Simulation summary

Calculations on the reaction Ga* + 3 F* + CF3COOH(g) → Ga vacancy + GaF2(CF3COO)(g) + HF(g) at a top Ga atom (originally bonded to 3 F and 2 O) on fluorinated β-Ga$_2$O$_3$ (010) surface with an F coverage of 11.6 nm⁻² (in-plane supercell area: 1.37 nm2) with rev-vdW-DF2//r²SCAN+rVV10 (remark: r2SCAN+rVV10 missed its lab check on which materials etch; the surface is metastable, as it has a lower form) yield an overall ΔE per removed atom of 3.72 eV.
With RPBE//r²SCAN+rVV10, we obtain for the etch reaction PdCl2(s) + 2 THF(g) → PdCl2(THF)2(g) of solid PdCl$_2$ in Pnnm (remark: only r2SCAN+rVV10 has a lab check's verdict) an overall ΔE per removed atom of 0.19 eV.
With ωB97M-V//r²SCAN+rVV10, we obtain for the etch reaction YF3(s) + 2 CO(g) → YF3(CO)2(g) of bulk YF3 in Pnma (remark: only r2SCAN+rVV10 has a lab check's verdict) an overall ΔE per removed atom of 3.89 eV.
With RPBE//r²SCAN+rVV10, we obtain for the reaction Al* + 3 F* + 3 HNMe2(g) → Al vacancy + Al(NMe2)3(g) + 3 HF(g) at a top Al atom (originally bonded to 6 F) on sixfold-coordinated site on the α-AlF$_3$ (01$\bar{1}$2) surface (in-plane supercell area: 1.92 nm2) (remark: r2SCAN+rVV10 missed its lab check on which materials etch) an overall ΔE per removed atom of 6.71 eV.
With rev-vdW-DF2//r²SCAN+rVV10, we obtain for the etch reaction CuCl(s) + HI(g) → CuI(g) + HCl(g) of solid CuCl in F-43m (remark: only r2SCAN+rVV10 has a lab check's verdict) an overall ΔE per removed atom of 1.79 eV.
With HSE06-D3(BJ)//r²SCAN+rVV10, we obtain for the reaction Zn* + 2 Cl* + Htfac(g) → Zn vacancy + ZnCl(tfac)(g) + HCl(g) (tfac = trifluoroacetylacetonate) at a top Zn atom (originally bonded to 4 Cl) on delta-ZnCl$_2$ (100) (in-plane supercell area: 1.82 nm2) (remark: r2SCAN+rVV10 missed its lab check on which materials etch) an overall ΔE per removed atom of 2.80 eV.
With RPBE//r²SCAN+rVV10, we obtain for the reaction Al* + 3 F* + 3 CH3SH(g) → Al vacancy + Al(SCH3)3(g) + 3 HF(g) at a top Al atom (originally bonded to 3 O and 3 F) on fluorinated α-Al$_2$O$_3$(0001) with 15.3 F/nm² (in-plane supercell area: 1.37 nm2) (remark: r2SCAN+rVV10 missed its lab check on which materials etch) an overall ΔE per removed atom of 4.67 eV.
Calculations on the reaction Ga* + 3 F* + HNMe2(g) → Ga vacancy + GaF2(NMe2)(g) + HF(g) at a top Ga atom (originally bonded to 6 F) on hexacoordinate site on the (01$\bar{1}$2) face of GaF$_3$ (in-plane supercell area: 2.01 nm2) with HSE06-D3(BJ)//r²SCAN+rVV10 (remark: r2SCAN+rVV10 missed its lab check on which materials etch) yield an overall ΔE per removed atom of 4.30 eV.
With HSE06-D3(BJ)//r²SCAN+rVV10, we obtain for the reaction Y* + 3 HCl(g) + DME(g) → Y vacancy holding 3 H + YCl3(DME)(g) (DME = 1,2-dimethoxyethane) at a top Y atom (originally bonded to 5 O) on clean bixbyite Y$_2$O$_3$(111) (in-plane supercell area: 1.94 nm2) (remark: not checked against measurements) an overall ΔE per removed atom of -2.19 eV.
Calculations on the reaction Sn* + 4 F* + 4 SiBr4(g) → Sn vacancy + SnBr4(g) + 4 SiFBr3(g) at a top Sn atom (originally bonded to 5 O and 1 F) on fluorine-terminated rutile SnO$_2$(110) at 9.3 F nm⁻² (in-plane supercell area: 1.29 nm2) with HSE06-D3(BJ)//r²SCAN+rVV10 (remark: r2SCAN+rVV10 missed its lab check on which materials etch; sensitive to the slab's thickness) yield an overall ΔE per removed atom of 1.50 eV.
With RPBE//r²SCAN+rVV10, we obtain for the reaction Zr* + 4 F* + 4 Zn(C2H5)2(g) → Zr vacancy + Zr(C2H5)4(g) + 4 ZnF(C2H5)(g) at a top Zr atom (originally bonded to 6 F) on glassy ZrF$_4$ (in-plane supercell area: 1.39 nm2) (remark: r2SCAN+rVV10 missed its lab check on which materials etch; one site of one small amorphous model) an overall ΔE per removed atom of 6.56 eV.
With r²SCAN+rVV10, we obtain for the reaction Zr* + 4 F* + DME(g) → Zr vacancy + ZrF4(DME)(g) (DME = 1,2-dimethoxyethane) at a top Zr atom (originally bonded to 6 F; already out on the surface, 6.4 Å from its lattice site) on ZrO$_2$($\bar{1}$11) (monoclinic, fluorinated surface, 18.0 F/nm²) (after surface restructuring, in a cell of 1.33 nm²) (remark: not checked against measurements; the surface has many rebuilt forms, and lower ones may exist; the surface is metastable, as it has a lower form) an overall ΔE per removed atom of 1.10 eV.